DFT results

VASP (HSE06 on PBE+U geometries) run on GaN:As finished: defect level above the VBM = 0.5868 eV, temperature of the DLTS peak = 284 K, photoluminescence (PL) transition energy = 2.40 eV, Cn,rad = 6.06 10⁻¹³ cm³/s
VASP (PBE+U) run on Sr center in a 400 nm layer of Ga19In17N36 doped at 1·10¹⁷ cm⁻³ finished: defect level above the VBM = 0.7518 eV, log10 of the SRH recombination lifetime = -9.17 s, voltage under open-circuit conditions = 1.19 V, log10 dark current = -15.1 A/cm²
VASP (HSE06 on PBE+U geometries) run on Sr in 1000 nm of Ga21In15N36, doped to 1e18 cm⁻³ finished: defect level above the VBM = 0.7757 eV, log10 of the SRH recombination lifetime = -9.24 s, voltage under open-circuit conditions = 1.38 V, log10 dark current = -18.2 A/cm²